Compound & Space group & Theory & Conduction-band effective mass [mₑ] \\
\hline
HfTeHBr & R3m & vdW-DF3-opt1 & 0.48 \\
ordered Cd$_{0.5}$Mg$_{0.5}$Se$_{0.5}$Te$_{0.5}$ & I2$_1$2$_1$2$_1$ & PBEsol+D3(BJ) & 0.13 \\